{"compound": "the reaction Co(CH3CH(CH2)CH3)(tmeda)Cl* → Co(tmeda)Cl* + CH3CH(CH2)CH3* on Al/Co-terminated CoAl(110)", "system": "tmeda: tetramethylethylenediamine", "method": "rev-vdW-DF2", "remark": "the barrier may be far too high, as the path may not begin at the reactant's lowest pose", "Co-C distance in the transition state (breaking bond) [Å]": 2.94, "magnitude of the transition state's imaginary frequency (rigid slab) [cm-1]": 104, "net Bader charge on the adsorbate in the transition state [e]": -0.99, "zero-point correction to the forward barrier [eV]": 0.03}